Q: What does hybrid DFT (HSE06) give for CoMnS₂ (I-42d)?
A: The theoretical energy band gap is 2.37 eV.

Task: estimate the hybrid DFT (HSE06) result for Cs₃P₇ (R32).
Answer: theoretical energy band gap 2.32 eV

Q: What does hybrid DFT (HSE06) give for Li₂ZnS₂ (P3m1)?
A: The theoretical energy band gap is 3.34 eV.

Task: estimate the DFT (r2SCAN) result for UCo (Pmma).
Answer: theoretical energy band gap 0.00 eV

Task: estimate the DFT (r2SCAN) result for Mn₄Ni₄PtSn (R-3m).
Answer: theoretical energy band gap 0.00 eV

Task: estimate the hybrid DFT (HSE06) result for TlVCl₃ (P6₃/mmc).
Answer: theoretical energy band gap 3.48 eV

When Ge2Sb2Te5 (P-3m1) is measured, the optical gap is 0.5 eV (hexagonal).
Task: estimate the hybrid DFT (HSE06) result for trigonal Ge₂Sb₂Te₅.
Answer: theoretical energy band gap 0.00 eV

Task: estimate the hybrid DFT (HSE06) result for TlSrHfTaO6 (F-43m).
Answer: theoretical energy band gap 2.83 eV